DFT results

compound; system; functional; remark; C 1s core ionization energy (relative to the vacuum level of the surface with no adsorbate, calibrated using one experimental peak) [eV]
β-Si₃N₄ (0001) surface holding 6.0 F atoms and 6.0 NH species per nm²; "C atom (in C4H10Al; bonded to 2 H, C and Al; one of 2 alike) of reacted AlEt3 (split into C4H10AlF (with F from the slab, on F) and C2H5 (on Si)), at a coverage of 0.67/nm²"; HSE06 ΔSCF on r2SCAN+rVV10 geometries; "its lab check passed, but had no case like this; other products may be lower"; 288.63